tetragonal Ti$_{2}$NiAg in P4/mmm was studied in WC, where its density of states within about 0.2 eV of the Fermi level equals 1.242 states/eV per atom and its mean Fermi velocity equals 2.802 10⁵ m/s. Within r²SCAN, Ga3AlP2As2 in Pmm2 (at 0.5 GPa) is found to have a static permittivity of 12. rhombohedral SrIrGe$_{2}$ in R$\bar{3}$m was studied in HSE12s, where its elastic Debye temperature equals 241.3 K. ordered Sr0.5Ca0.5YAu2Zn2 in C2/m, no. 12 (+2.4% biaxial strain in the (001) plane, other dimensions held) was studied in r²SCAN (remark: without LO-TO splitting), where its top optical phonon equals 171 cm⁻¹. Within r2SCAN+D3(BJ), Re4S5Se3 in Cm is found to have a density of 8.393 g/cm³, a mean distance to the nearest neighbour of 2.409 Å, a lattice constant a of 26.16 Å, a lattice constant b of 3.066 Å, a lattice constant c of 5.775 Å and a β of the conventional cell of 102.7 °. Within GGA-PBEsol, orthorhombic Be$_{5}$STe$_{4}$ in Imm2 is found to have a lowest optical phonon at the zone centre (negative if imaginary) of 68.78 cm⁻¹, a mean electronic relative permittivity of 7.287 and a long-wavelength refractive index (mean over directions) of 2.699. Within HSE, MgHgZn2S4 in P-4m2 is found to have a theoretical smallest direct gap of 2.360 eV. Within HSE, MgCdSSe in R3m (-0.75% biaxial strain in the (0001) plane) is found to have a theoretical smallest direct gap of 2.312 eV, an energy relative to the unstrained cell of 0.998 meV/atom and a mean in-plane stress, positive in tension of -0.732 GPa.